{"formula": "NaInSnS4", "sg": "I-4", "case": "Sn on In's site", "xc": "r²SCAN+rVV10 with HSE06 band edges", "number of singly occupied orbitals in the +1 charge state": 0.00, "number of singly occupied orbitals in the 0 charge state": 1, "number of singly occupied orbitals in the -1 charge state": 0.00}
{"formula": "hexagonal BaCF2O3Zn", "sg": "#176", "case": "zinc vacancy", "xc": "r²SCAN with HSE06 band edges", "number of singly occupied orbitals in the -1 charge state": 1, "number of singly occupied orbitals in the -2 charge state": 0.00}
{"formula": "triclinic C14H13N5O5", "sg": "#2", "case": "hydrogen vacancy, Wyckoff site 2i, x = 0.32, y = 0.48, z = 0.48", "xc": "r²SCAN+rVV10 with HSE06 band edges", "remark": "further charges may be stable", "number of singly occupied orbitals in the +1 charge state": 0.00, "number of singly occupied orbitals in the 0 charge state": 1}
{"formula": "tetragonal AlCuGeS4", "sg": "#82", "case": "aluminum on the germanium site", "xc": "r²SCAN with HSE06 band edges", "remark": "further charges may be stable", "number of singly occupied orbitals in the 0 charge state": 1, "number of singly occupied orbitals in the -1 charge state": 0.00}
{"formula": "monoclinic As3SbSe6", "sg": "#11", "case": "native arsenic interstitial", "xc": "r²SCAN+rVV10 with HSE06 band edges", "remark": "further charges may be stable", "number of singly occupied orbitals in the +3 charge state": 0.00, "number of singly occupied orbitals in the +2 charge state": 1, "number of singly occupied orbitals in the +1 charge state": 0.00}
{"formula": "orthorhombic F4MoO2Rb2", "sg": "#40", "case": "substitutional vanadium on the molybdenum site", "xc": "r²SCAN with HSE06 band edges", "number of singly occupied orbitals in the +1 charge state": 0.00, "number of singly occupied orbitals in the 0 charge state": 1, "number of singly occupied orbitals in the -1 charge state": 0.00}
{"formula": "cubic zinc aluminum sulfide ZnAl2S4", "sg": "#227", "case": "substitutional silicon on the aluminum site", "xc": "r²SCAN with HSE06 band edges", "number of singly occupied orbitals in the +1 charge state": 0.00, "number of singly occupied orbitals in the 0 charge state": 1, "number of singly occupied orbitals in the -1 charge state": 0.00}
{"formula": "rhombohedral AlAsSeZn", "sg": "#160", "case": "aluminum vacancy", "xc": "r²SCAN with HSE06 band edges", "number of singly occupied orbitals in the +3 charge state": 0.00, "number of singly occupied orbitals in the +1 charge state": 0.00, "number of singly occupied orbitals in the 0 charge state": 3, "number of singly occupied orbitals in the -1 charge state": 2, "number of singly occupied orbitals in the -2 charge state": 1, "number of singly occupied orbitals in the -3 charge state": 0.00}
{"formula": "monoclinic Mg2SeTe", "sg": "#8", "case": "native tellurium interstitial", "xc": "r²SCAN+rVV10 with HSE06 band edges", "number of singly occupied orbitals in the +2 charge state": 0.00, "number of singly occupied orbitals in the 0 charge state": 0.00, "number of singly occupied orbitals in the -1 charge state": 1}
{"formula": "m-HfO2", "case": "carbon interstitial", "xc": "r²SCAN with HSE06 band edges", "remark": "further charges may be stable", "number of singly occupied orbitals in the +4 charge state": 0.00, "number of singly occupied orbitals in the +2 charge state": 0.00, "number of singly occupied orbitals in the +1 charge state": 1, "number of singly occupied orbitals in the 0 charge state": 0.00}
{"formula": "titanite-type AlCaO5Ta", "case": "aluminum vacancy", "xc": "r²SCAN with HSE06 band edges", "number of singly occupied orbitals in the -2 charge state": 1, "number of singly occupied orbitals in the -3 charge state": 0.00}
{"formula": "tetragonal SrHfO3", "sg": "I4/mcm", "case": "Li on Sr's site", "xc": "r²SCAN with HSE06 band edges", "remark": "The perfect crystal gains by a distortion that a defect or a carrier set off in another calculation, so it is probably unstable at 0 K, and these numbers are for the undistorted form", "number of singly occupied orbitals in the +1 charge state": 0.00, "number of singly occupied orbitals in the 0 charge state": 1, "number of singly occupied orbitals in the -1 charge state": 0.00}
{"formula": "monoclinic C7H6Cl2N4", "sg": "#14", "case": "hydrogen vacancy, 4e site (0.23, 0.15, 0.2)", "xc": "r²SCAN+rVV10 with HSE06 band edges", "remark": "further charges may be stable", "number of singly occupied orbitals in the 0 charge state": 1}
{"formula": "orthorhombic magnesium niobium oxide Mg3Nb2O8", "sg": "#64", "case": "substitutional fluorine on the oxygen site, 16g site at (0.24, 0.12, 0.49)", "xc": "r²SCAN with HSE06 band edges", "remark": "further charges may be stable", "number of singly occupied orbitals in the +1 charge state": 0.00, "number of singly occupied orbitals in the 0 charge state": 1, "number of singly occupied orbitals in the -1 charge state": 0.00}
{"formula": "tetragonal silver copper aluminum selenide AgCuAl2Se4", "sg": "#121", "case": "aluminum vacancy", "xc": "r²SCAN with HSE06 band edges", "remark": "further charges may be stable", "number of singly occupied orbitals in the 0 charge state": 3, "number of singly occupied orbitals in the -1 charge state": 2, "number of singly occupied orbitals in the -3 charge state": 0.00}
{"formula": "monoclinic rubidium sodium aluminum fluoride Rb2NaAl6F21", "sg": "#5", "case": "substitutional magnesium on the aluminum site, on the 4c site with fractional coordinates (0.19, 0.72, 0.31)", "xc": "r²SCAN with HSE06 band edges", "remark": "further charges may be stable; By its imaginary polar vibration the perfect crystal would distort at 0 K, and these numbers are for the undistorted form", "number of singly occupied orbitals in the 0 charge state": 1, "number of singly occupied orbitals in the -1 charge state": 0.00}
{"formula": "tetragonal magnesium cadmium selenide MgCd4Se5", "sg": "#82", "case": "cadmium vacancy", "xc": "r²SCAN+rVV10 with HSE06 band edges", "number of singly occupied orbitals in the +2 charge state": 0.00, "number of singly occupied orbitals in the -1 charge state": 1, "number of singly occupied orbitals in the -2 charge state": 0.00}
{"formula": "triclinic Hf2N2O", "sg": "#1", "case": "oxygen vacancy, Wyckoff position 1a (0.56, 0.03, 0.78)", "xc": "r²SCAN with HSE06 band edges", "remark": "further charges may be stable", "number of singly occupied orbitals in the +2 charge state": 0.00, "number of singly occupied orbitals in the +1 charge state": 1, "number of singly occupied orbitals in the 0 charge state": 0.00}
{"formula": "rhombohedral magnesium tungsten oxide Mg3WO6", "sg": "#148", "case": "native magnesium interstitial", "xc": "r²SCAN with HSE06 band edges", "remark": "further charges may be stable", "number of singly occupied orbitals in the +2 charge state": 0.00, "number of singly occupied orbitals in the +1 charge state": 1, "number of singly occupied orbitals in the 0 charge state": 2}
{"formula": "LaSb5O12", "sg": "R-3m", "case": "C on O's site, site 18h at 0.12 0.88 0.13", "xc": "r²SCAN with HSE06 band edges", "number of singly occupied orbitals in the +4 charge state": 0.00, "number of singly occupied orbitals in the +2 charge state": 0.00, "number of singly occupied orbitals in the +1 charge state": 1, "number of singly occupied orbitals in the 0 charge state": 0.00, "number of singly occupied orbitals in the -1 charge state": 1, "number of singly occupied orbitals in the -2 charge state": 0.00}
{"formula": "monoclinic K6O7Si2", "sg": "#14", "case": "silicon vacancy", "xc": "r²SCAN with HSE06 band edges", "number of singly occupied orbitals in the +2 charge state": 0.00, "number of singly occupied orbitals in the +1 charge state": 1, "number of singly occupied orbitals in the 0 charge state": 0.00, "number of singly occupied orbitals in the -1 charge state": 1, "number of singly occupied orbitals in the -2 charge state": 0.00, "number of singly occupied orbitals in the -3 charge state": 1}
{"formula": "brannerite-type MgV2O6", "sg": "C2/m", "case": "Cr on Mg's site", "xc": "r²SCAN with HSE06 band edges", "remark": "further charges may be stable", "number of singly occupied orbitals in the +4 charge state": 0.00, "number of singly occupied orbitals in the +1 charge state": 3, "number of singly occupied orbitals in the 0 charge state": 4}
{"formula": "monoclinic sodium erbium oxide NaErO2", "sg": "#15", "case": "substitutional carbon on the oxygen site, 8f site at (0.21, 0.44, 0.21)", "xc": "r²SCAN with HSE06 band edges", "number of singly occupied orbitals in the +4 charge state": 0.00, "number of singly occupied orbitals in the +3 charge state": 1, "number of singly occupied orbitals in the +2 charge state": 0.00, "number of singly occupied orbitals in the 0 charge state": 2, "number of singly occupied orbitals in the -1 charge state": 1, "number of singly occupied orbitals in the -2 charge state": 0.00}
{"formula": "CdGa4As4Se", "sg": "R3m", "case": "Se vacancy", "xc": "r²SCAN with HSE06 band edges", "number of singly occupied orbitals in the 0 charge state": 0.00, "number of singly occupied orbitals in the -1 charge state": 1}
{"formula": "Li3P7", "sg": "P212121", "case": "Ge on P's site, site 4a at 0.03 0.94 0.57", "xc": "r²SCAN with HSE06 band edges", "remark": "further charges may be stable", "number of singly occupied orbitals in the 0 charge state": 1, "number of singly occupied orbitals in the -1 charge state": 0.00}
{"formula": "trigonal AgGaP2Se6", "sg": "#163", "case": "phosphorus vacancy", "xc": "r²SCAN+rVV10 with HSE06 band edges", "number of singly occupied orbitals in the +1 charge state": 0.00, "number of singly occupied orbitals in the 0 charge state": 1, "number of singly occupied orbitals in the -1 charge state": 0.00}
{"formula": "tetragonal silver zinc gallium selenide AgZn2GaSe4", "sg": "#121", "case": "zinc vacancy", "xc": "r²SCAN with HSE06 band edges", "number of singly occupied orbitals in the +2 charge state": 0.00, "number of singly occupied orbitals in the 0 charge state": 0.00, "number of singly occupied orbitals in the -1 charge state": 1, "number of singly occupied orbitals in the -2 charge state": 0.00}
{"formula": "orthorhombic S3Sb4Se3", "sg": "#26", "case": "substitutional nickel on the antimony site, 2b position, fractional coordinates 0.5, 0.42, 0.94", "xc": "r²SCAN+rVV10 with HSE06 band edges", "number of singly occupied orbitals in the +1 charge state": 0.00, "number of singly occupied orbitals in the -1 charge state": 0.00, "number of singly occupied orbitals in the -2 charge state": 1, "number of singly occupied orbitals in the -3 charge state": 0.00}
{"formula": "tetragonal O2Zr", "case": "substitutional potassium on the zirconium site", "xc": "r²SCAN with HSE06 band edges", "remark": "further charges may be stable", "number of singly occupied orbitals in the -1 charge state": 0.00, "number of singly occupied orbitals in the -2 charge state": 1, "number of singly occupied orbitals in the -3 charge state": 0.00}
{"formula": "Cd4Se3S", "sg": "Pmn21", "case": "Cd vacancy, site 2a at 0 0.16 0", "xc": "r²SCAN+rVV10 with HSE06 band edges", "remark": "further charges may be stable", "number of singly occupied orbitals in the +2 charge state": 0.00, "number of singly occupied orbitals in the -1 charge state": 1, "number of singly occupied orbitals in the -2 charge state": 0.00}
{"formula": "monoclinic La2O7Ti2", "case": "lanthanum vacancy, Wyckoff position 2a (0.23, 0.59, 0.4)", "xc": "r²SCAN with HSE06 band edges", "remark": "further charges may be stable", "number of singly occupied orbitals in the +3 charge state": 0.00, "number of singly occupied orbitals in the +2 charge state": 1, "number of singly occupied orbitals in the +1 charge state": 0.00, "number of singly occupied orbitals in the -1 charge state": 0.00, "number of singly occupied orbitals in the -3 charge state": 0.00}
{"formula": "tetragonal titanium nickel gallium antimonide Ti2Ni2GaSb", "sg": "#122", "case": "titanium vacancy", "xc": "r²SCAN with HSE06 band edges", "remark": "further charges may be stable", "number of singly occupied orbitals in the 0 charge state": 2, "number of singly occupied orbitals in the -3 charge state": 1}